Computed values

| crystal | system | functional | remark | result |
|---|---|---|---|---|
| Si(100)-(2×1), with one H on each dimer atom | surface Si atom (bonded to 2 H and 2 Si; 0.1 Å above the adsorbate-free surface's top heavy atom) beside reacted SF6 (split into F4S (with no bond to the surface) and 2 × F (on Si)), coverage 0.85 per nm² | HSE06 ΔSCF on r2SCAN+rVV10 geometries | its lab check passed, but had no case like this; other products may be lower | Si 2p3/2 XPS peak position on a binding-energy scale zeroed at the adsorbate-free surface's vacuum level and calibrated with one measured line 104.23 eV; Si 2p3/2 CLS relative to the substrate component 0.32 eV |
| 0.25 ML O(hcp)/Ru(0001)-(2×2) | Si atom (in C3H9Si; bonded to 3 C, and to O of the surface) of the adsorbed product of the step SiMe3(NMe2) → SiMe3* + NMe2*, coverage = 0.99/nm2 | r2SCAN ΔSCF on r2SCAN+rVV10 geometries | its lab check passed, but had no case like this; the product may have lower forms | Si 2p3/2 XPS peak position on a Fermi-referenced binding-energy scale calibrated with one measured line 100.70 eV |
| hydroxylated alpha-phase Al2O3 (0001) with 15.3 × 10¹⁴ bridging OH groups per cm² | Si atom (in C3H7Cl2Si; bonded to C and 2 Cl, and to O of the surface) of the adsorbed product of the step O-H* + Si(nPr)Cl3 → O-Si(nPr)Cl2* + HCl, coverage = 0.73/nm2 | HSE06 ΔSCF on r2SCAN+rVV10 geometries | its lab check passed, but had no case like this; the product may have lower forms | Si 2p3/2 XPS peak position on a binding-energy scale zeroed at the adsorbate-free surface's vacuum level and calibrated with one measured line 106.63 eV |
| clean (010)-oriented NiSi surface (Pnma convention, b shorter than a and c) | surface Si atom (bonded to 4 Ni and Si, and to O of the adsorbate; 0.1 Å above the adsorbate-free surface's top heavy atom) beside intact adsorbed SOCl2, coverage = 0.89/nm2 | r2SCAN ΔSCF on r2SCAN+rVV10 geometries | its lab check passed, but had no case like this; the thin slab distorts; the surface is metastable, as it has a lower form; at best metastable, as a reacted form is lower | Si 2p3/2 XPS peak position on a Fermi-referenced binding-energy scale calibrated with one measured line 100.02 eV; Si 2p3/2 CLS relative to the substrate component 0.46 eV; Si 2p3/2 initial-state shift vs. the substrate line 0.27 eV; Si 2p3/2 core-level shift from the substrate line (final-state part only) 0.19 eV |
| amorphous Si3N4 with 4.3 NH2 and 4.3 NH per nm² | surface Si atom (bonded to 4 N, and to N of the adsorbate; 1.7 Å below the adsorbate-free surface's top heavy atom) beside intact adsorbed pyridine, coverage 0.86 per nm² | HSE06 ΔSCF on r2SCAN+rVV10 geometries | its lab check passed, but had no case like this; one small patch, and a learned potential made the glass; the surface is metastable, as it has a lower form | Si 2p3/2 XPS peak position on a binding-energy scale zeroed at the adsorbate-free surface's vacuum level and calibrated with one measured line 105.48 eV; Si 2p3/2 CLS relative to the substrate component 0.21 eV |
| α-cristobalite SiO2(101) slab with single (Q3) silanols at a coverage of 4.9 nm⁻² | Si atom (in C3H8Si; bonded to 3 C, and to O of the surface) of the adsorbed product of the step O-SiMe3* + H → O-SiMe2(CH2)* + H2 (earlier: SiMe3(NMe2) binds at O-H and loses NMe2 as HNMe2), coverage = 0.61/nm2 | r2SCAN ΔSCF on r2SCAN+rVV10 geometries | its lab check passed, but had no case like this; the product may have lower forms | Si 2p3/2 XPS peak position on a binding-energy scale zeroed at the adsorbate-free surface's vacuum level and calibrated with one measured line 106.67 eV; Si 2p3/2 CLS relative to the substrate component -1.98 eV; Si 2p3/2 initial-state shift vs. the substrate line -1.73 eV; Si 2p3/2 core-level shift from the substrate line (final-state part only) -0.25 eV |
| bare CoSi2(111), ending in a Si-Co-Si trilayer | surface Si atom (bonded to 3 Co, and to O of the adsorbate; 0.1 Å above the adsorbate-free surface's top heavy atom) beside intact adsorbed SiMe3(OMe), coverage 0.91 per nm² | r2SCAN ΔSCF on r2SCAN+rVV10 geometries | its lab check passed, but had no case like this | Si 2p3/2 XPS peak position on a Fermi-referenced binding-energy scale calibrated with one measured line 99.52 eV; Si 2p3/2 CLS relative to the substrate component 0.13 eV; Si 2p3/2 initial-state shift vs. the substrate line 0.31 eV; Si 2p3/2 core-level shift from the substrate line (final-state part only) -0.18 eV |
| amorphous HfO2 with 6.7 OH groups/nm² | Si atom (bonded to O and 3 C) of intact adsorbed SiMe3(OMe), coverage = 0.84/nm2 | PBEsol ΔSCF on r2SCAN+rVV10 geometries | its lab check passed, but had no case like this; one small patch, and a learned potential made the glass | Si 2p3/2 XPS peak position on a binding-energy scale zeroed at the adsorbate-free surface's vacuum level and calibrated with one measured line 105.80 eV |
| AlN(0001) with 0.75 ML NH2 and 0.25 ML NH3 together capping every top Al atom | Si atom (in Cl3Si; bonded to 3 Cl, and to N of the surface) of reacted SiCl4 (split into Cl3H2NSi (with NH2 from the slab, with no bond to the surface) and Cl (on Al)), coverage = 1.00/nm2 | r2SCAN ΔSCF on r2SCAN+rVV10 geometries | its lab check passed, but had no case like this; the slab has an unscreened polarization field; the slab's own field lowers the top's lines by roughly 0.55 eV against the substrate's; other products may be lower | Si 2p3/2 XPS peak position on a binding-energy scale zeroed at the adsorbate-free surface's vacuum level and calibrated with one measured line 107.68 eV |
| gaseous trichloro(methyl)silane (SiMeCl3) | Si atom (bonded to C and 3 Cl), isolated molecule | HSE06 ΔSCF on r2SCAN+rVV10 geometries | - | vacuum-referenced Si 2p3/2 core-level binding energy calibrated against one experimental peak 109.22 eV; Si 2p3/2 chemical shift referenced to the silicon atom bonded to 4 H in the free SiH4 molecule 2.12 eV |
| hydrogen-passivated Si0.5Ge0.5(100)-2×1 surface (one H on each dimer atom) | surface Si atom (bonded to Si and 2 Ge, and to O of the adsorbate; 0.1 Å below the adsorbate-free surface's top heavy atom) beside reacted hexafluoroacetylacetone (enol) (turned into C5H3F6O2 (with H from the slab, on Si)), coverage = 0.82/nm2 | r2SCAN ΔSCF on r2SCAN+rVV10 geometries | its lab check passed, but had no case like this; one random arrangement of the alloy; other products may be lower | Si 2p3/2 XPS peak position on a binding-energy scale zeroed at the adsorbate-free surface's vacuum level and calibrated with one measured line 104.93 eV; Si 2p3/2 CLS relative to the substrate component 0.98 eV; Si 2p3/2 initial-state shift vs. the substrate line 0.67 eV; Si 2p3/2 core-level shift from the substrate line (final-state part only) 0.31 eV |
| pristine (001) facet of C54-type TiSi2 | surface Si atom (bonded to H, 3 Ti and 2 Si; 0.1 Å above the adsorbate-free surface's top heavy atom) beside reacted HCl (split into Cl (on Ti) and H (on Si and Ti)), coverage = 0.64/nm2 | PBEsol ΔSCF on r2SCAN+rVV10 geometries | its lab check passed, but had no case like this; the thin slab distorts; the surface is metastable, as it has a lower form; includes a rearrangement of the slab; other products may be lower | Si 2p3/2 XPS peak position on a Fermi-referenced binding-energy scale calibrated with one measured line 99.57 eV; Si 2p3/2 CLS relative to the substrate component 0.41 eV |
| pristine rhodium (111) substrate | Si atom (bonded to 3 C and Cl) of intact adsorbed SiMe3Cl, coverage = 1.01/nm2 | RPBE ΔSCF on r2SCAN+rVV10 geometries | its lab check passed, but had no case like this; at best metastable, as a reacted form is lower | Si 2p3/2 XPS peak position on a Fermi-referenced binding-energy scale calibrated with one measured line 101.12 eV |
| pristine iridium (111) substrate | Si atom (in SiH; bonded to H, and to 3 Ir of the surface; one of 2 alike) of reacted Si2H6 (split into H2Si2 (on Ir) and 4 × H (on Ir)), coverage = 0.98/nm2 | RPBE ΔSCF on r2SCAN+rVV10 geometries | its lab check passed, but had no case like this; other products may be lower | Si 2p3/2 XPS peak position on a Fermi-referenced binding-energy scale calibrated with one measured line 99.84 eV |
| bare (110) face of RuAl | Si atom (in ClSi; bonded to Cl, and to 2 Ru of the surface) of reacted Si2Cl6 (split into Cl3Si2 (on Ru) and 3 × Cl (on Al and Ru)), coverage = 1.00/nm2 | RPBE ΔSCF on r2SCAN+rVV10 geometries | its lab check passed, but had no case like this; other products may be lower | Si 2p3/2 XPS peak position on a Fermi-referenced binding-energy scale calibrated with one measured line 100.17 eV |
| amorphous Si2N2O with 1.7 NH2, 3.4 OH and 3.4 NH per nm² | surface Si atom (bonded to 4 N; 2.6 Å below the surface's top heavy atom) | PBEsol ΔSCF on r2SCAN+rVV10 geometries | its lab check passed, but had no case like this; one small patch, and a learned potential made the glass; the surface is metastable, as it has a lower form | vacuum-referenced Si 2p3/2 core-level binding energy calibrated against one experimental peak 106.44 eV; Si 2p3/2 CLS relative to the substrate component -0.02 eV |